Simulation summary

substitutional Hf on the W site in amorphous W36Si14N50, averaged over sites / PBEsol on r2SCAN geometries (remark: not checked against measurements; a learned potential made the glass; only 2 sites gave a value; sites were chosen for an easy hop of the host's atom) / binding energy to a neighboring W vacancy (positive = attractive) 0.40 eV / activation energy of the vacancy hop relative to that of W itself (difference in barriers minus vacancy binding) -0.85 eV